Computed values

WP2(010) on TiC(100) by r2SCAN+rVV10 -> work per unit area to separate the interface into two free surfaces 1.64 J/m², shortest interatomic distance across the interface 1.77 angstrom, work function of WP2 minus that of TiC 0.447 eV
LaZn5(10-10) on Ge(110) by r2SCAN+rVV10 (remark: this method failed a lab check: work of separation) -> work per unit area to separate the interface into two free surfaces 2.39 J/m²
ferroelectric orthorhombic HfO2(100) on Bi2Te2S(0001) by r2SCAN+rVV10 -> work per unit area to separate the interface into two free surfaces 0.317 J/m², shortest interatomic distance across the interface 3.10 angstrom, dipole-induced potential shift at the interface 0.629 eV
Fm-3m NaF(100) on P63/mmc MoTe2(0001) by r2SCAN+rVV10 -> work per unit area to separate the interface into two free surfaces 0.260 J/m², shortest interatomic distance across the interface 3.31 angstrom, dipole-induced potential shift at the interface -0.00431 eV
V(110) on top of baddeleyite-type ZrO2(−111) by r2SCAN+rVV10 (remark: this method failed a lab check: a work of adhesion's change between two substrates) -> reversible work per unit area to separate the interface into two free surfaces 2.62 J/m², min(W_sep, 2γ_metal) 2.62 J/m², Young contact angle θY 95.9 °
Bi(01-12) on BiF3(100) by r2SCAN+rVV10 (remark: this method failed a lab check: work of separation) -> work per unit area to separate the interface into two free surfaces 0.407 J/m²
CdBr2(0001) [4H polytype] on NiCl2(0001) by r2SCAN+rVV10 -> work per unit area to separate the interface into two free surfaces 0.188 J/m², shortest interatomic distance across the interface 3.59 angstrom, dipole-induced potential shift at the interface 0.0275 eV
Pm-3m BaZrO3(100) on P42/mnm TiO2(100) by r2SCAN+rVV10 -> work per unit area to separate the interface into two free surfaces 1.21 J/m², shortest interatomic distance across the interface 1.76 angstrom, dipole-induced potential shift at the interface -1.55 eV
Fm-3m PbSe(100) on C2/m As2Te3(201), fit 2 by r2SCAN+rVV10 -> work per unit area to separate the interface into two free surfaces 0.303 J/m², shortest interatomic distance across the interface 3.27 angstrom, dipole-induced potential shift at the interface 0.000603 eV
MgBr2(0001) on Bi2Se3(0001) by r2SCAN+rVV10 -> work per unit area to separate the interface into two free surfaces 0.194 J/m², shortest interatomic distance across the interface 3.56 angstrom, dipole-induced potential shift at the interface -0.0729 eV
LiF(100) on KN3(112) by r2SCAN+rVV10 -> work per unit area to separate the interface into two free surfaces 0.348 J/m², shortest interatomic distance across the interface 2.14 angstrom, dipole-induced potential shift at the interface 0.180 eV
Pnma GeS(100) on R-3m RbLuSe2(11-20) by r2SCAN+rVV10 -> work per unit area to separate the interface into two free surfaces 0.415 J/m², shortest interatomic distance across the interface 2.68 angstrom, dipole-induced potential shift at the interface 0.769 eV
R-3m Sb(0001) on P-3m1 CaI2(0001) by r2SCAN+rVV10 (remark: this method failed a lab check: work of separation) -> work per unit area to separate the interface into two free surfaces 0.215 J/m²
Re(0001) on top of Ga-terminated Ti2GaC(0001) by r2SCAN+rVV10 -> reversible work per unit area to separate the interface into two free surfaces 4.03 J/m², min(W_sep, 2γ_metal) 4.03 J/m², Young contact angle θY 75.0 °, interface distance d_int 2.18 angstrom
GdScO3(001) on SrTiO3(110), lattice match 2 by r2SCAN+rVV10 -> work per unit area to separate the interface into two free surfaces 2.91 J/m², shortest interatomic distance across the interface 1.95 angstrom, dipole-induced potential shift at the interface -0.314 eV
InSe(0001) (P63/mmc) on trigonal La2O3(0001) by r2SCAN+rVV10 -> work per unit area to separate the interface into two free surfaces 0.405 J/m², shortest interatomic distance across the interface 3.41 angstrom, dipole-induced potential shift at the interface -0.173 eV
LiH(100) on LiCoO2(10-14) by r2SCAN+rVV10 -> work per unit area to separate the interface into two free surfaces 2.26 J/m², shortest interatomic distance across the interface 1.62 angstrom, dipole-induced potential shift at the interface -1.27 eV
P-3m1 Mg3Sb2(0001) on Cmc21 Sr2Nb2O7(010) by r2SCAN+rVV10 -> work per unit area to separate the interface into two free surfaces 1.03 J/m², shortest interatomic distance across the interface 1.98 angstrom, dipole-induced potential shift at the interface -0.0818 eV
Si(111) on ZnO(0001)A, lattice match 2 by r2SCAN+rVV10 -> work per unit area to separate the interface into two free surfaces 2.70 J/m², shortest interatomic distance across the interface 1.61 angstrom, dipole-induced potential shift at the interface -1.13 eV
HgCdO2(100) on SnO2(110) by r2SCAN+rVV10 -> work per unit area to separate the interface into two free surfaces 0.958 J/m², shortest interatomic distance across the interface 2.10 angstrom, dipole-induced potential shift at the interface -0.551 eV
Os(0001) on TiSe(10-10), lattice match 2 by r2SCAN+rVV10 -> work per unit area to separate the interface into two free surfaces 2.74 J/m², shortest interatomic distance across the interface 2.45 angstrom, work function of Os minus that of TiSe 1.58 eV
CaZrO3(010) on GaP(110) by r2SCAN+rVV10 -> work per unit area to separate the interface into two free surfaces 1.14 J/m², shortest interatomic distance across the interface 1.98 angstrom, dipole-induced potential shift at the interface -1.79 eV
NbRh3(100) on BaMoO4(001) by r2SCAN+rVV10 (remark: this method failed a lab check: work of separation) -> work per unit area to separate the interface into two free surfaces 1.82 J/m²
NaCl(110) on tetragonal PbTiO3(100) by r2SCAN+rVV10 -> work per unit area to separate the interface into two free surfaces 0.881 J/m², shortest interatomic distance across the interface 2.40 angstrom, dipole-induced potential shift at the interface 0.888 eV
P-62m Pd2Si(10-10) on P42/mnm SnO2(110), fit 2 by r2SCAN+rVV10 (remark: this method failed a lab check: work of separation) -> work per unit area to separate the interface into two free surfaces 1.83 J/m²
Ir(100) on TaSb2(001), lattice match 4 by r2SCAN+rVV10 -> work per unit area to separate the interface into two free surfaces 4.90 J/m², shortest interatomic distance across the interface 2.46 angstrom, work function of Ir minus that of TaSb2 1.97 eV
Im-3m Fe(110) on P4/nmm BiOCl(001), fit 2 by r2SCAN+rVV10 (remark: this method failed a lab check: work of separation) -> work per unit area to separate the interface into two free surfaces 0.666 J/m²
P-3m1 MgCl2(0001) on R-3m KBiS2(10-11) by r2SCAN+rVV10 -> work per unit area to separate the interface into two free surfaces 0.140 J/m², shortest interatomic distance across the interface 3.36 angstrom, dipole-induced potential shift at the interface -0.106 eV
P63mc AlN(10-10) on Pca21 HfO2(100) by r2SCAN+rVV10 -> work per unit area to separate the interface into two free surfaces 2.35 J/m², shortest interatomic distance across the interface 1.79 angstrom, dipole-induced potential shift at the interface -0.596 eV
CaF2(110) on Ga2AsP(112) [zincblende (110)], lattice match 2 by r2SCAN+rVV10 -> work per unit area to separate the interface into two free surfaces 0.771 J/m², shortest interatomic distance across the interface 2.02 angstrom, dipole-induced potential shift at the interface -2.21 eV
TiSi2(010) (Cmcm) on PrN(100) by r2SCAN+rVV10 (remark: this method failed a lab check: work of separation) -> work per unit area to separate the interface into two free surfaces 3.27 J/m²
Pm-3m TmIn3(111) on P-3m1 SrZn2P2(0001) by r2SCAN+rVV10 (remark: this method failed a lab check: work of separation) -> work per unit area to separate the interface into two free surfaces 0.950 J/m²